Computed values

crystal & space group & functional & result \\
\hline
tetragonal silicon disulfide & - & DFT-r2SCAN & elastic constant C33 55.86 GPa; elastic constant C44 36.89 GPa; Poisson's ratio (Hill average) 0.207; longitudinal speed of sound in a polycrystal 5.115 km/s; transverse speed of sound in a polycrystal 3.109 km/s; elastic Debye temperature 363.5 K \\
Al$_{2}$BAs$_{3}$ & I-4m2 & DFT-PBEsol & elastic constant C33 157.7 GPa; elastic constant C44 57.92 GPa; Poisson's ratio (Hill average) 0.259; Vickers hardness (empirical estimate) 7.459 GPa; longitudinal speed of sound in a polycrystal 6.103 km/s; transverse speed of sound in a polycrystal 3.479 km/s \\
Sc2AlN3 & P-3m1 & rev-vdW-DF2 & elastic constant C33 476.0 GPa; elastic constant C44 141.4 GPa; Poisson's ratio (Hill average) 0.214; longitudinal speed of sound in a polycrystal 9.930 km/s; transverse speed of sound in a polycrystal 5.991 km/s; elastic Debye temperature 903.9 K \\
Ca$_{2}$ZnNSb & P4/mmm & HSE12 & elastic constant C33 142.1 GPa; elastic constant C44 64.97 GPa; Poisson's ratio (Hill average) 0.204; longitudinal speed of sound in a polycrystal 5.493 km/s; transverse speed of sound in a polycrystal 3.350 km/s; elastic Debye temperature 405.4 K \\